## CaAgSb [Pnma], at 300 K
r2SCAN results
frequency below which heat is carried (50%): 29 cm-1
frequency below which heat is carried (90%): 161 cm-1

## SbAsSe₃ [Pnma]
r²SCAN+rVV10 results
vibrational free energy (50 K): 21 meV/atom
vibrational free energy (100 K): 14 meV/atom
vibrational free energy (200 K): -12 meV/atom
vibrational free energy (298 K): -51 meV/atom
vibrational free energy (600 K): -213 meV/atom
vibrational free energy (1000 K): -488 meV/atom

## Ag₃Mg₂SbO₆ [P3₁12]
r2SCAN results
mean linear thermal expansion (1300 K): 11.0 ppm/K

## LiEu₂(CN₂)I₃ [Fd3̄m]
r2SCAN results
vibrational free energy (50 K): 51 meV/atom
vibrational free energy (100 K): 45 meV/atom
vibrational free energy (200 K): 21 meV/atom
vibrational free energy (298 K): -12 meV/atom
vibrational free energy (600 K): -153 meV/atom
vibrational free energy (1000 K): -397 meV/atom

## La2ZnPtO6 [P21/c], electrons
r²SCAN+SOC results
highest power factor over relaxation time (300 K): 14 ×10¹⁰ W/(m K² s)
highest power factor over relaxation time (600 K): 34 ×10¹⁰ W/(m K² s)
highest power factor over relaxation time (900 K): 49 ×10¹⁰ W/(m K² s)

## proustite silver thioarsenite
r²SCAN+SOC results
undoped conductivity over relaxation time (a, 900 K): 0.0023 ×10¹⁸ per Ω m s
undoped conductivity over relaxation time (c, 900 K): 0.0015 ×10¹⁸ per Ω m s

## Ge₃AsP₂ [C2/m], T/K = 600
r²SCAN+rVV10 results
lattice thermal conductivity: 9.2 W/(m K)
isotopically pure lattice thermal conductivity: 9.6 W/(m K)
lattice thermal conductivity in 100 nm grains: 5.4 W/(m K)
lattice thermal diffusivity: 5.1 mm²/s
isochoric heat capacity: 1.81 MJ/(m³ K)
heat capacity weighted anharmonic linewidth percent of frequency: 0.92

## Ba2CoMoO6 [Fm-3m]
r²SCAN+U and HSE06 results
highest polar longitudinal frequency: 708 cm-1

## Sr₆CdSn(BO₃)₆ [R3̄]
r2SCAN results
vibrational free energy (50 K): 87 meV/atom
vibrational free energy (100 K): 85 meV/atom
vibrational free energy (200 K): 75 meV/atom
vibrational free energy (298 K): 59 meV/atom
vibrational free energy (600 K): -25 meV/atom
vibrational free energy (1000 K): -187 meV/atom

## MnVF₄ [P2₁/c]
r²SCAN+U results
rms displacement along one axis at 298 K (Mn): 0.091 Å
rms displacement along one axis at 298 K (V): 0.081 Å
rms displacement along one axis at 298 K (F): 0.115 Å

## Fe3PtN [Pm-3m]
r2SCAN results
highest mode slope: 5.0 cm-1/GPa
highest mode Gruneisen parameter: 1.62
least Gruneisen parameter of modes from 50 cm-1: 1.37
bulk modulus: 219 GPa

## Zn₂FeRh₃O₈ [R3̄m], T/K = 300
r²SCAN+U results
lattice thermal conductivity (a): 34 W/(m K)
lattice thermal conductivity (b): 34 W/(m K)
lattice thermal conductivity (c): 26 W/(m K)

## Ba2MgSb2 [Ibam]
r²SCAN and r²SCAN+rVV10 results
electronic permittivity: 8.72
ionic permittivity: 8.84
refractive index: 2.95
birefringence: 0.202
reflectance below the gap: 0.244
electronic polarisability: 32.2 Å³ per formula unit

## ZnAl2Se2S2 [C2]
r2SCAN results
electron Frohlich coupling: 0.681
electron polaron binding: 29 meV
electron polaron mass: 0.33 m_e
hole Frohlich coupling: 1.55
hole polaron binding: 66 meV
hole polaron mass: 1.7 m_e

## Sr3PbNiO6 [R-3c], at 300 K
r²SCAN+U results
median free path (heat carriers): 35 nm
median speed (heat carriers): 2.8 km/s
median lifetime (heat carriers): 10 ps

## Gd2S3-type scandium oxide [Pnma], T/K = 300
r2SCAN results
frequency below which heat is carried (50%): 152 cm-1
frequency below which heat is carried (90%): 368 cm-1

## ZnTe (zinc telluride) [P6₄22], negative charge carriers (e⁻)
r²SCAN+SOC results
remark: The undoped crystal's own electrons and holes change the coefficient by 10 μV/K or more up to 10¹⁸ per cm³ at 900 K, and the second set's often at heavier doping and lower temperature too. Those values hang on the gap, and on giving electrons and holes the same relaxation time. r2SCAN usually makes a gap too narrow. HSE06 gives these bands a gap of 1.28 eV
highest power factor over relaxation time (with a coefficient of at least 100 microvolt per K, 600 K): 17 ×10¹⁰ W/(m K² s)
highest power factor over relaxation time (with a coefficient of at least 100 microvolt per K, 900 K): 41 ×10¹⁰ W/(m K² s)

## MgMnVS4 [Imm2], at 600 K
r2SCAN results
frequency below which heat is carried in 100 nm grains (50%): 60 cm-1
frequency below which heat is carried in 100 nm grains (90%): 153 cm-1

## Hf₂S (dihafnium sulfide) [P6₃/mmc]
r2SCAN results
highest phonon energy: 42 meV

## YTa(PO4)2(SO4) [Cc]
r2SCAN results
remark: without LO-TO splitting
highest zone-center phonon frequency: 1335 cm⁻¹

## TiMoTe₃F [P3m1]
r²SCAN+rVV10 and HSE06 results
electronic permittivity: 16.7
ionic permittivity: 2.78
refractive index: 4.09
birefringence: 2.248
reflectance below the gap: 0.369
electronic polarisability: 27.0 Å³ per formula unit

## TmAgTe2 [P-421m], at 300 K
r²SCAN+rVV10 results
lattice thermal conductivity (a): 1.3 W/(m K)
lattice thermal conductivity (b): 1.3 W/(m K)
lattice thermal conductivity (c): 1.2 W/(m K)

## La₂TiVO₆ [P2₁/c]
r²SCAN+U results
mean on site force constant (La): 167 N/m
mean on site force constant (Ti): 331 N/m
mean on site force constant (V): 258 N/m
mean on site force constant (O): 163 N/m

## Na₃B₃O₄(OH)₄ [Cc], holes in the valence band
r²SCAN+SOC results
remark: The holes are so heavy that they may hop rather than move in bands, which the calculation assumes
Seebeck coefficient at 300 K (doping 1e+18 per cm³): 785 μV/K
Seebeck coefficient at 300 K (doping 1e+19 per cm³): 587 μV/K
Seebeck coefficient at 300 K (doping 1e+20 per cm³): 388 μV/K
Seebeck coefficient at 300 K (doping 1e+21 per cm³): 190 μV/K